Relaxed structures from a DFT study of interstitial H at the As core of the Frank partial of vacancy type in GaAs (F-43m)

They can include metastable forms and reference structures, such as a clean host or a free molecule. Learned potentials proposed many of the starting structures, and made any amorphous part.

The defect in the dipole's cell (As308Ga308H, charge -1), relaxed in r2SCAN:
617
Lattice="21.3215 -21.2769 -1.8854 20.0624 21.2769 1.9412 0 0 16.0337" pbc="T T T"
As 23.971 -11.877 0.048
Ga 26.291 -11.042 0.028
As 26.294 -8.584 0.032
Ga 28.54 -7.616 0.008
As 33.07 -7.457 0.033
Ga 7.873 -6.615 0.045
As 28.515 -5.207 0.022
As 14.825 -4.936 0.047
Ga 24.009 -4.543 0.04
As 7.929 -4.153 0.046
Ga 30.557 -3.881 0.034
As 35.28 -3.736 0.05
Ga 10.272 -3.478 0.02
Ga 3.363 -2.954 0.026
As 24.105 -2.109 0.039
Ga 29.545 -1.698 0.034
Ga 26.366 -1.223 0.022
As 3.517 -0.471 0.029
As 37.708 -0.355 0.048
As 19.106 -18.343 0.089
Ga 21.496 -17.582 0.091
As 21.585 -15.118 0.07
Ga 23.944 -14.341 0.058
Ga 16.946 -14.097 0.074
As 17.001 -11.632 0.066
Ga 19.347 -10.946 0.062
Ga 12.426 -10.377 0.065
As 19.379 -8.496 0.059
As 12.435 -7.921 0.065
Ga 21.701 -7.752 0.051
Ga 14.804 -7.367 0.051
Ga 35.273 -6.263 0.052
As 21.709 -5.307 0.051
Ga 17.174 -4.318 0.061
Ga 37.638 -2.852 0.055
As 17.223 -1.899 0.071
Ga 19.541 -1.171 0.06
Ga 8.449 0.15 0.075
Ga 12.564 -0.602 0.22
Ga 14.947 2.119 0.229
As 12.609 1.762 0.92
Ga 9.477 7.562 1.788
As 7.36 6.185 1.944
As 14.092 7.653 1.926
As 9.535 10.023 1.877
Ga 11.685 11.33 1.913
Ga 27.461 -14.29 2.038
As 27.474 -11.787 2.042
Ga 29.688 -10.626 2.016
As 29.762 -8.161 2.032
Ga 25.153 -7.767 2.038
Ga 31.893 -6.786 2.04
As 25.154 -5.316 2.04
Ga 27.413 -4.387 2.025
As 31.889 -4.275 2.04
As 4.499 -3.836 2.036
Ga 6.886 -3.159 2.04
Ga 34.054 -2.935 2.046
As 27.733 -1.955 2.028
Ga 22.99 -1.248 2.044
As 34.063 -0.305 2.038
Ga 4.792 0.313 2.038
Ga 38.955 0.453 2.046
Ga 31.874 0.996 2.028
As 22.992 1.18 2.045
Ga 25.298 1.956 2.032
As 4.969 2.816 2.013
As 32.156 3.479 2.02
Ga 7.383 3.607 2.018
Ga 34.541 4.034 2.021
As 25.303 4.363 2.023
As 18.541 4.527 2.045
Ga 27.648 4.933 2.019
Ga 20.827 5.306 2.027
As 34.652 6.521 2.009
As 27.726 7.366 2.004
As 20.848 7.746 1.993
Ga 30.105 7.873 2.006
Ga 23.161 8.486 1.996
Ga 16.335 8.583 1.964
As 30.125 10.33 1.996
As 23.19 10.929 1.981
As 16.307 11.026 1.951
Ga 25.53 11.616 1.987
Ga 18.612 11.867 1.964
As 25.57 14.062 1.977
As 18.638 14.323 1.955
Ga 20.979 15.107 1.965
As 21.049 17.566 1.957
As 22.677 -18.407 2.103
Ga 17.937 -17.49 2.091
As 25.118 -15.148 2.069
As 18.063 -15.011 2.076
Ga 20.425 -14.277 2.074
As 20.481 -11.814 2.064
As 13.545 -11.325 2.058
Ga 22.817 -11.045 2.054
Ga 15.898 -10.707 2.067
As 22.844 -8.587 2.05
As 15.919 -8.257 2.064
As 8.964 -7.56 2.053
Ga 18.266 -7.616 2.061
Ga 11.316 -6.953 2.06
As 18.29 -5.18 2.062
As 11.325 -4.487 2.065
Ga 20.604 -4.451 2.055
Ga 13.726 -4.103 2.072
As 20.682 -2.014 2.054
As 13.733 -1.709 2.105
Ga 16.096 -1.075 2.088
As 7.117 -0.648 2.06
As 16.262 1.318 2.099
Ga 18.524 2.096 2.066
Ga 13.994 5.257 2.127
As 11.572 4.739 2.535
As 12.75 1.503 3.418
As 10.851 6.878 3.668
Ga 12.895 8.276 3.908
As 12.89 10.71 3.925
As 15.148 14.249 3.944
As 17.503 17.599 3.947
As 19.974 20.877 3.941
Ga 26.276 -11.039 4.046
As 26.283 -8.579 4.047
As 12.455 -7.942 4.035
Ga 28.516 -7.583 4.028
As 33.074 -7.469 4.043
As 28.5 -5.184 4.038
Ga 24.015 -4.545 4.046
Ga 30.555 -3.878 4.042
As 35.278 -3.736 4.048
Ga 3.348 -2.96 4.03
As 24.108 -2.111 4.047
Ga 29.543 -1.696 4.019
Ga 26.371 -1.228 4.041
As 3.476 -0.476 4.008
As 37.706 -0.353 4.048
Ga 1.148 0.396 4.001
As 30.535 0.501 4.038
Ga 35.358 0.516 4.032
As 26.402 1.153 4.045
Ga 15.05 2.113 4.037
As 35.616 3.047 4.028
Ga 3.751 3.65 3.995
As 28.738 4.121 4.042
As 21.918 4.455 4.038
Ga 31.125 4.485 4.036
Ga 24.223 5.196 4.043
Ga 17.432 5.347 4.047
As 31.212 6.942 4.015
Ga 33.575 7.491 4.013
As 24.274 7.626 4.001
As 17.439 7.781 3.988
Ga 26.613 8.283 3.987
Ga 19.735 8.587 3.998
As 26.643 10.715 3.985
As 19.748 11.035 3.975
Ga 29.017 11.261 3.998
Ga 15.129 11.77 3.953
Ga 22.075 11.799 3.983
As 22.119 14.254 3.972
Ga 24.473 14.972 3.982
Ga 17.466 15.13 3.956
Ga 19.874 18.4 3.955
As 19.102 -18.343 4.1
Ga 21.491 -17.582 4.105
As 21.579 -15.118 4.084
Ga 23.937 -14.341 4.074
Ga 16.945 -14.104 4.078
As 23.961 -11.875 4.063
As 17.002 -11.64 4.067
Ga 19.348 -10.949 4.067
Ga 12.44 -10.391 4.054
As 19.383 -8.499 4.062
Ga 21.705 -7.755 4.056
Ga 14.817 -7.367 4.081
Ga 7.862 -6.631 4.057
Ga 35.273 -6.265 4.057
As 21.714 -5.31 4.055
As 14.845 -4.933 4.09
Ga 17.193 -4.325 4.075
As 7.904 -4.161 4.064
Ga 37.636 -2.85 4.061
As 17.26 -1.906 4.07
Ga 19.568 -1.166 4.059
Ga 12.712 -0.79 4.148
As 19.568 1.265 4.093
Ga 21.864 2.02 4.051
As 8.554 2.607 4.05
As 15.172 4.507 4.09
Ga 10.278 -3.644 4.163
Ga 8.234 0.1 4.155
Ga 11.027 3.097 4.261
As 10.351 -1.227 4.82
Ga 28.615 1.831 4.799
Ga 9.56 7.323 5.789
As 9.598 9.875 5.835
As 7.348 6.143 5.904
As 13.995 7.526 5.942
Ga 11.684 11.309 5.926
Ga 27.495 -14.313 6.049
As 27.489 -11.805 6.037
Ga 29.717 -10.669 5.959
As 29.774 -8.189 6.006
Ga 31.891 -6.783 6.039
Ga 27.41 -4.378 6.046
As 31.889 -4.268 6.046
As 4.468 -3.849 6.042
As 27.747 -1.949 6.045
As 34.127 -0.335 6.047
Ga 4.657 0.335 6.03
Ga 31.935 0.875 6.038
Ga 25.227 1.916 6.039
As 4.949 2.819 6.001
As 32.154 3.415 6.028
Ga 7.379 3.591 6.021
Ga 34.527 4.023 6.03
As 25.345 4.345 6.028
Ga 27.674 5.066 6.024
Ga 20.81 5.294 6.043
As 34.65 6.51 6.018
As 27.712 7.462 6.011
As 20.859 7.736 5.999
Ga 30.108 7.889 6.013
Ga 16.249 8.515 5.982
Ga 23.17 8.484 6.003
As 30.134 10.34 6.004
As 23.189 10.925 5.989
As 16.282 10.979 5.963
Ga 25.534 11.59 5.995
Ga 18.59 11.843 5.975
As 25.564 14.042 5.989
As 18.625 14.306 5.964
Ga 20.968 15.096 5.972
As 21.037 17.558 5.964
As 22.686 -18.406 6.113
Ga 17.934 -17.488 6.101
As 25.135 -15.147 6.074
As 18.059 -15.008 6.088
Ga 20.42 -14.275 6.086
As 20.477 -11.811 6.075
As 13.543 -11.327 6.066
Ga 22.812 -11.042 6.067
Ga 15.902 -10.731 6.074
As 22.84 -8.583 6.063
As 15.933 -8.289 6.068
Ga 25.149 -7.761 6.052
As 8.976 -7.572 6.059
Ga 18.274 -7.63 6.07
Ga 11.363 -7.094 6.064
As 25.152 -5.31 6.053
As 18.302 -5.196 6.071
As 11.416 -4.668 6.07
Ga 20.612 -4.461 6.063
Ga 13.751 -4.013 6.097
Ga 6.84 -3.171 6.066
Ga 34.07 -2.95 6.054
As 20.68 -2.027 6.063
Ga 22.986 -1.258 6.053
Ga 16.208 -1.035 6.086
As 6.916 -0.641 6.091
Ga 38.946 0.453 6.057
As 22.951 1.169 6.051
As 16.065 1.368 6.141
Ga 18.395 2.108 6.083
As 18.511 4.536 6.071
Ga 13.898 5.076 6.076
As 13.858 -1.568 6.152
As 12.108 3.438 6.391
Ga 28.615 1.832 7.272
As 10.382 -1.198 7.356
As 10.705 6.86 7.847
Ga 12.828 8.199 7.938
As 12.873 10.662 7.936
Ga 26.29 -11.042 8.047
As 26.292 -8.583 8.05
Ga 28.539 -7.615 8.025
As 33.069 -7.456 8.05
As 28.513 -5.206 8.039
Ga 10.287 -3.636 7.975
Ga 3.345 -2.958 8.044
Ga 26.368 -1.223 8.04
As 3.461 -0.472 8.043
Ga 8.315 0.19 7.976
Ga 1.139 0.398 8.027
As 30.534 0.501 8.037
As 26.403 1.157 8.035
As 35.615 3.046 8.037
Ga 3.767 3.652 8.005
As 28.736 4.126 8.012
As 21.927 4.452 8.04
Ga 31.125 4.483 8.017
Ga 24.229 5.194 8.015
As 31.212 6.94 8.016
Ga 33.574 7.49 8.018
As 24.272 7.624 8.013
As 17.448 7.779 7.983
Ga 26.611 8.277 8.032
Ga 19.741 8.584 7.992
As 26.641 10.709 8.011
As 19.749 11.032 7.981
Ga 29.014 11.251 8.008
Ga 15.108 11.755 7.958
Ga 22.073 11.794 7.99
As 15.139 14.242 7.952
As 22.11 14.248 7.98
Ga 24.461 14.96 7.986
Ga 17.459 15.126 7.963
As 17.497 17.598 7.955
Ga 19.869 18.401 7.964
As 19.971 20.88 7.954
As 19.105 -18.342 8.107
Ga 21.494 -17.581 8.112
As 21.583 -15.117 8.089
Ga 23.943 -14.34 8.079
Ga 16.946 -14.099 8.093
As 23.97 -11.875 8.067
As 17.002 -11.635 8.086
Ga 19.348 -10.947 8.081
Ga 12.437 -10.42 8.08
As 19.381 -8.498 8.079
As 12.461 -7.977 8.077
Ga 21.702 -7.753 8.069
Ga 14.823 -7.395 8.067
Ga 7.87 -6.639 8.062
Ga 35.272 -6.263 8.069
As 21.711 -5.308 8.071
As 14.861 -4.966 8.067
Ga 24.011 -4.543 8.059
Ga 17.203 -4.332 8.076
As 7.917 -4.17 8.054
Ga 30.556 -3.881 8.052
As 35.278 -3.736 8.067
Ga 37.636 -2.851 8.073
As 24.107 -2.108 8.059
As 17.276 -1.914 8.089
Ga 29.544 -1.698 8.051
Ga 19.58 -1.173 8.078
Ga 12.711 -0.601 8.125
As 37.705 -0.354 8.068
Ga 35.358 0.515 8.062
As 19.578 1.259 8.054
Ga 21.871 2.018 8.056
As 8.585 2.812 8.051
As 15.114 4.519 8.118
Ga 17.388 5.348 8.081
Ga 14.961 2.113 8.24
Ga 10.732 4.349 8.171
As 12.611 1.732 8.905
Ga 9.473 7.565 9.807
As 14.092 7.654 9.942
As 9.533 10.025 9.895
Ga 11.684 11.331 9.931
Ga 29.688 -10.626 10.035
As 29.762 -8.161 10.049
Ga 11.33 -7.011 10.047
As 11.356 -4.56 10.029
Ga 27.412 -4.386 10.044
As 4.494 -3.839 10.045
As 27.732 -1.954 10.048
As 7.08 -0.643 10.013
Ga 4.763 0.316 10.016
Ga 31.874 0.995 10.046
Ga 25.298 1.955 10.05
As 4.962 2.817 10.025
As 32.156 3.478 10.037
Ga 7.378 3.6 10.04
Ga 34.541 4.033 10.04
As 25.302 4.361 10.04
Ga 27.647 4.929 10.036
Ga 20.828 5.305 10.043
As 7.359 6.181 9.956
As 34.652 6.519 10.028
As 27.725 7.361 10.02
As 20.847 7.745 10.01
Ga 30.103 7.866 10.022
Ga 23.16 8.483 10.013
Ga 16.336 8.582 9.98
As 30.126 10.32 10.013
As 23.188 10.925 9.998
As 16.306 11.025 9.967
Ga 25.528 11.607 10.004
Ga 18.611 11.865 9.981
As 25.564 14.054 9.993
As 18.633 14.321 9.971
Ga 20.973 15.103 9.981
As 21.036 17.563 9.973
As 22.683 -18.408 10.12
Ga 17.938 -17.49 10.111
As 25.121 -15.151 10.086
As 18.063 -15.011 10.097
Ga 20.425 -14.277 10.095
Ga 27.464 -14.295 10.057
As 20.48 -11.813 10.084
As 27.475 -11.79 10.058
As 13.547 -11.333 10.087
Ga 22.817 -11.045 10.074
Ga 15.899 -10.712 10.089
As 22.843 -8.586 10.071
As 15.923 -8.262 10.091
Ga 25.152 -7.767 10.057
As 8.964 -7.571 10.07
Ga 18.269 -7.619 10.083
Ga 31.893 -6.786 10.058
As 25.153 -5.315 10.06
As 18.295 -5.183 10.09
Ga 20.608 -4.451 10.078
As 31.889 -4.274 10.058
Ga 13.748 -4.121 10.072
Ga 6.881 -3.166 10.054
Ga 34.054 -2.935 10.064
As 20.688 -2.015 10.084
As 13.774 -1.726 10.066
Ga 22.995 -1.248 10.068
Ga 16.127 -1.084 10.08
As 34.064 -0.305 10.058
Ga 38.951 0.454 10.07
As 22.992 1.179 10.064
As 16.271 1.313 10.111
Ga 18.53 2.095 10.079
As 18.543 4.526 10.061
Ga 13.997 5.259 10.145
H 10.353 -1.236 10.312
As 11.574 4.74 10.559
As 12.785 1.51 11.412
As 10.849 6.879 11.683
As 10.34 -1.251 11.844
Ga 12.896 8.276 11.925
As 12.891 10.71 11.942
Ga 28.516 -7.583 12.046
Ga 3.36 -2.958 12.049
Ga 29.543 -1.696 12.034
As 3.506 -0.475 12.027
Ga 1.169 0.394 12.02
Ga 15.067 2.125 12.05
As 35.616 3.048 12.048
Ga 3.758 3.646 12.018
As 31.211 6.941 12.033
Ga 33.576 7.486 12.036
As 24.271 7.623 12.018
As 17.442 7.785 12.005
Ga 26.61 8.277 12.003
Ga 19.737 8.589 12.015
As 26.64 10.709 12.002
As 19.748 11.036 11.992
Ga 29.014 11.252 12.014
Ga 15.129 11.77 11.97
Ga 22.074 11.798 12
As 15.147 14.249 11.961
As 22.116 14.253 11.988
Ga 24.47 14.968 11.997
Ga 17.465 15.129 11.974
As 17.501 17.599 11.965
Ga 19.871 18.4 11.976
As 19.968 20.878 11.97
As 19.108 -18.343 12.118
Ga 21.497 -17.585 12.124
As 21.583 -15.12 12.101
Ga 23.941 -14.344 12.093
Ga 16.944 -14.103 12.098
As 23.963 -11.878 12.08
As 17.001 -11.638 12.091
Ga 26.278 -11.042 12.063
Ga 19.347 -10.947 12.088
Ga 12.437 -10.379 12.078
As 26.284 -8.581 12.064
As 19.381 -8.498 12.086
As 12.445 -7.928 12.064
Ga 21.703 -7.754 12.076
As 33.075 -7.47 12.06
Ga 14.808 -7.358 12.099
Ga 7.85 -6.641 12.075
Ga 35.274 -6.265 12.075
As 21.712 -5.309 12.079
As 28.501 -5.184 12.056
As 14.83 -4.923 12.117
Ga 24.013 -4.545 12.067
Ga 17.181 -4.319 12.094
As 7.888 -4.178 12.077
Ga 30.555 -3.878 12.06
Ga 10.263 -3.689 12.071
As 35.279 -3.736 12.066
Ga 37.637 -2.85 12.08
As 24.106 -2.111 12.072
As 17.238 -1.901 12.096
Ga 19.551 -1.165 12.081
Ga 26.369 -1.228 12.063
Ga 12.738 -0.796 12.092
As 37.707 -0.354 12.071
Ga 8.22 0.104 12.097
As 30.534 0.502 12.055
Ga 35.358 0.516 12.053
As 26.4 1.152 12.063
As 19.562 1.266 12.113
Ga 21.86 2.018 12.069
As 8.557 2.607 12.06
As 28.737 4.12 12.06
As 15.181 4.517 12.105
As 21.916 4.453 12.055
Ga 31.124 4.484 12.054
Ga 24.221 5.193 12.06
Ga 17.439 5.353 12.064
Ga 11.038 3.077 12.271
Ga 28.614 1.831 12.817
Ga 9.562 7.321 13.812
As 7.354 6.139 13.921
As 9.6 9.873 13.852
Ga 11.685 11.308 13.944
Ga 29.718 -10.671 13.976
As 29.775 -8.191 14.022
Ga 4.742 0.311 14.04
As 4.967 2.809 14.017
As 32.153 3.415 14.046
Ga 7.392 3.583 14.048
As 25.344 4.344 14.046
Ga 27.672 5.066 14.042
As 34.649 6.512 14.042
As 13.995 7.525 13.958
As 27.711 7.462 14.028
As 20.857 7.734 14.016
Ga 30.107 7.891 14.031
Ga 16.249 8.516 13.999
Ga 23.167 8.481 14.02
As 30.133 10.343 14.023
As 23.185 10.921 14.006
As 16.283 10.98 13.98
Ga 25.529 11.584 14.012
Ga 18.591 11.845 13.992
As 25.555 14.033 14.003
As 18.627 14.308 13.981
Ga 20.971 15.098 13.99
As 21.045 17.56 13.98
As 22.696 -18.408 14.13
Ga 17.936 -17.489 14.117
As 25.141 -15.154 14.091
As 18.06 -15.009 14.105
Ga 20.421 -14.276 14.102
Ga 27.5 -14.316 14.066
As 20.478 -11.812 14.093
As 27.491 -11.807 14.054
As 13.537 -11.311 14.092
Ga 22.813 -11.042 14.083
Ga 15.896 -10.72 14.093
As 22.841 -8.584 14.08
As 15.921 -8.276 14.091
Ga 25.15 -7.762 14.069
As 8.975 -7.559 14.077
Ga 18.265 -7.621 14.089
Ga 11.349 -7.009 14.074
Ga 31.892 -6.784 14.056
As 25.153 -5.311 14.071
As 18.286 -5.187 14.094
As 11.357 -4.574 14.093
Ga 20.6 -4.458 14.082
Ga 27.411 -4.378 14.064
As 31.89 -4.27 14.063
Ga 13.704 -3.969 14.104
As 4.492 -3.839 14.057
Ga 6.872 -3.143 14.09
Ga 34.07 -2.951 14.071
As 20.662 -2.024 14.087
As 27.749 -1.949 14.063
Ga 22.972 -1.258 14.073
Ga 16.122 -1.04 14.095
As 7.028 -0.626 14.13
As 34.125 -0.336 14.065
Ga 38.959 0.453 14.076
Ga 31.934 0.875 14.056
As 22.946 1.169 14.069
Ga 25.224 1.915 14.057
Ga 18.381 2.105 14.102
Ga 34.526 4.025 14.05
As 18.509 4.533 14.089
Ga 13.899 5.074 14.092
Ga 20.807 5.291 14.06
As 13.754 -1.526 14.194
As 16.051 1.368 14.16
As 12.115 3.431 14.403
Ga 28.614 1.833 15.29
As 10.383 -1.147 15.398
As 10.71 6.846 15.865
Ga 1.178 0.394 16.043
Ga 3.779 3.643 16.02
As 28.736 4.127 16.029
Ga 31.125 4.486 16.034
Ga 24.227 5.195 16.033
As 31.211 6.944 16.033
Ga 33.571 7.501 16.039
As 24.272 7.625 16.03
As 17.449 7.783 16
Ga 12.826 8.194 15.955
Ga 26.611 8.281 16.049
Ga 19.742 8.587 16.009
As 12.874 10.659 15.954
As 26.642 10.714 16.028
As 19.751 11.035 15.998
Ga 29.014 11.264 16.025
Ga 15.109 11.755 15.975
Ga 22.076 11.799 16.007
As 15.141 14.242 15.969
As 22.117 14.253 15.997
Ga 24.469 14.97 16.003
Ga 17.462 15.127 15.981
As 17.504 17.599 15.972
Ga 19.879 18.401 15.982
As 19.991 20.879 15.974
As 30.533 0.502 16.054
Ga 35.359 0.514 16.077
As 26.402 1.157 16.051
As 19.568 1.26 16.073
Ga 21.864 2.017 16.074
As 8.598 2.809 16.082
As 35.617 3.046 16.054
As 15.117 4.523 16.135
As 21.925 4.452 16.058
Ga 17.389 5.352 16.097
Ga 10.721 4.323 16.183
